Simulation summary

rev-vdW-DF2 gives an ordered monolayer of the phosphonic acid C12H27O3P (R-PO(OH)2 → RPO3H* + ½ H2, R = dodecyl) on unmodified aluminum (111) (4.84 molecules per nm², 1 per cell) (remark: this kind of calculation missed its lab check; such changes were mostly too negative; a thicker slab binds a little more weakly) a ΔΦ of -2.11 eV.
optB88-vdW on rev-vdW-DF2 geometries predicts that an ordered monolayer of the phosphonic acid C6H2F5O3P (R-PO(OH)2 → RPO3H* + H*, R = pentafluorophenyl, H* on a surface anion) on uncovered (110) surface of SnO₂ with the rutile structure (3.11 molecules per nm², 2 per cell) (remark: this kind of calculation missed its lab check; sensitive to the slab's thickness; such changes were mostly too negative; protons moved, so the layer isn't quite the equation's product) has a coating-induced work function change Δφ from the vacuum level shift under flat-band conditions of -0.07 eV.